With LAK on r2SCAN geometries, we obtain for an O atom (bonded to 1 In and 3 Zn; to 1 In and 2 Zn without the defect; 3.36 Å from the defect) at an O vacancy with one H 3.6 Å away (charge -1; as H on metal; the missing O was bonded to 1 In and 3 Zn; the metals nearest to the vacant site are In at 2.0 Å, Zn at 2.1 Å, In at 2.4 Å, In at 2.6 Å and Zn at 3.1 Å) in non-crystalline In-Zn oxide of metal composition In:Zn = 1:1 (remark: such values missed their lab check; a learned potential made the glass; it may ionize in a larger cell; metals trap two of the electrons, and in HSE06 such forms are almost never as stable as charge +1; the sign means little, as η is near 1) a ¹⁷O quadrupolar coupling constant C_Q of 2.62 MHz.
With dielectric-dependent range-separated hybrid r2SCAN, we obtain for P on N's site beside a vacancy of N in free-standing monolayer h-BN a stable charge state at midgap Fermi level of 0.00 e, a q_max (stable charge states) of 1 e and a lowest accessible stable charge state q of -1 e.
With r2SCAN, we obtain for an O atom (bonded to 2 Ga and 1 Zn; 3.02 Å from the defect) at an O vacancy holding one H (charge -1; as H on metal; the missing O was bonded to 3 Ga and 1 Zn; nearest metals Ga at 1.5 Å, Ga at 1.8 Å, Zn at 2.2 Å, Ga at 2.4 Å and Zn at 3.4 Å) in amorphous In-Ga-Zn oxide (In:Ga:Zn = 1:4:1) (remark: such values missed their lab check; a learned potential made the glass; it may ionize in a larger cell; metals trap two of the electrons, and in HSE06 such forms are almost never as stable as charge +1) a ¹⁷O quadrupolar coupling constant C_Q of 6.67 MHz and a η (EFG) of 0.42.
With r2SCAN on HSE06 geometries, we obtain for the (Li_{Ga}–P_{N}) defect complex in GaN (charge +1, spin 1/2, about C1 symmetry, nucleus: N with 1 P at 1.75 Å, 2 Ga at 1.99 to 2.00 Å and 1 Li at 2.00 Å, 1.75 Å from the atom with the most spin) (remark: this charge is never the stable one; in a test radical the isotropic part was over 25% off the all-electron value) a ¹⁴N isotropic hyperfine coupling constant of 3.58 MHz and a dipolar hyperfine coupling T of ¹⁴N (A∥ = A_iso + 2T) of 3.15 MHz.
With PBEsol, we obtain for cubic rocksalt (B1) AlN with magnesium and tin substituting 16.7% and 16.7% of the cations, respectively (relaxed lattice parameters and positions (zero stress), one Al32Mg8Sn8N48 SQS, no configurational averaging) (remark: not checked against measurements) a lattice parameter a of 4.199 Å.
With G0W0@ωB97X-D3(BJ)//ωB97X-D3(BJ), we obtain for gaseous ZnMe(SH) (name: methyl(sulfanyl)zinc) (remark: not checked against measurements) an ionisation energy of occupied level 2, counted from the highest, degenerate levels grouped of 10.2 eV, an ionisation energy of occupied level 3, counted from the highest, degenerate levels grouped of 11.8 eV, an ionisation energy of occupied level 4, counted from the highest, degenerate levels grouped of 13.6 eV, an ionisation energy of occupied level 5, counted from the highest, degenerate levels grouped of 14.0 eV, an ionisation energy of occupied level 6, counted from the highest, degenerate levels grouped of 14.0 eV and an ionisation energy of occupied level 7, counted from the highest, degenerate levels grouped of 17.3 eV.
With rev-vdW-DF2, we obtain for CCO adsorbed on the Al/Ru termination of RuAl(110) (remark: this method missed its lab check) a formation energy w.r.t. CH4(g) + H2O(g) + H2(g) of 2.87 eV.
Calculations on an O atom (bonded to 2 In and 2 Zn; 3.70 Å from the defect) at an O vacancy (charge +2; the missing O was bonded to 4 Zn; nearest metals Zn at 1.9 Å, Zn at 1.9 Å, Zn at 2.1 Å, Zn at 2.3 Å and Zn at 3.4 Å) in non-crystalline In-Zn oxide of metal composition In:Zn = 1:5 with LAK on r2SCAN geometries (remark: such values missed their lab check; a learned potential made the glass; includes a lasting rearrangement of the glass) yield a ¹⁷O quadrupolar coupling constant C_Q of -2.37 MHz.
Calculations on an O atom (bonded to 3 In and 1 Ga at 1.85 to 2.40 Å) in non-crystalline In-Ga oxide of metal composition In:Ga = 2:1 (quenched sample no. 6, free of defects) with r2SCAN with semicore states (remark: such values missed their lab check; a learned potential made the glass) yield a ¹⁷O quadrupolar coupling constant C_Q of 2.20 MHz.
Calculations on NiCl2 on Ni/Si-terminated NiSi(111) with 5.2 preadsorbed I atoms/nm² (in-plane cell area 1.16 nm²) with optB88-vdW//rev-vdW-DF2 (remark: the same calculation in rev-vdW-DF2 missed its lab check on clean surfaces; the layer rearranges into a higher form than its reference, and a lower one may exist; it may split as it lands) yield an adsorption energy E_ads (negative = bound) of -2.74 eV and a ΔE_ads relative to the clean surface (positive = weaker adsorption) of 1.29 eV.
Calculations on Ir diffusion via vacancies in TiSi2 in Fddd (Ir substituting for Si with an Si vacancy as the initial state, lowest-energy complex placing Ir on an Ti site, a < b < c setting, rich conditions bounded by elemental references or zero vacancy formation energy, no competing phases considered) with RPBE on r2SCAN geometries (remark: the same calculation in r2SCAN missed its lab check; diffusion in real samples may be far faster) yield a Ti-rich activation energy for diffusion via equilibrium vacancies of 1.68 eV and a Si-rich activation energy for diffusion via equilibrium vacancies of 2.45 eV.
Calculations on the (Hf_{Al}–V_{Al}) defect complex in corundum (Al2O3) (charge +2, spin 2, about C1 symmetry, nucleus: O with 3 Al at 1.84 to 2.01 Å, 3.07 Å from the atom with the most spin) with HSE06 (remark: the ground state is unsure) yield a local p-channel spin population (PAW-sphere projection) of 0.592 electrons.